DFT results

1. non-crystalline In-Ga oxide of metal composition In:Ga = 1:5, Ga atom (bonded to 4 O at 1.78 to 1.86 Å), quenched structure 3, no defects: r²SCAN (remark: such values missed their lab check; a learned potential made the glass) NQCC C_Q for Ga-71 -16.6 MHz, η (EFG) 0.45
2. non-crystalline Ga-Zn oxide of metal composition Ga:Zn = 5:1, Ga atom (bonded to 5 O; to 6 O without the defect; 3.89 Å from the defect) at an O vacancy (charge +2; the missing O was bonded to 3 Ga; nearest metals Ga at 1.7 Å, Ga at 2.4 Å, Ga at 2.7 Å, Ga at 2.9 Å and Ga at 3.2 Å): HSE06 on r²SCAN geometries (remark: such values missed their lab check; a learned potential made the glass) NQCC C_Q for Ga-71 -20.5 MHz
3. amorphous 2:3:1 indium-gallium-zinc oxide, Ga atom (bonded to 4 O; 3.42 Å from the defect) at an O vacancy (charge +2; the missing O was bonded to 1 In, 2 Ga and 1 Zn; nearest metals In at 2.0 Å, Ga at 2.0 Å, Zn at 2.2 Å, Ga at 2.4 Å and Ga at 3.4 Å): LAK on r²SCAN geometries (remark: such values missed their lab check; a learned potential made the glass; includes a lasting rearrangement of the glass) NQCC C_Q for Ga-71 28.8 MHz
4. amorphous In-Ga-Zn oxide (In:Ga:Zn = 1:4:1), Ga atom (bonded to 4 O at 1.83 to 1.92 Å), defect-free, quenched sample 3: HSE06 on r²SCAN geometries (remark: such values missed their lab check; a learned potential made the glass) NQCC C_Q for Ga-71 13.5 MHz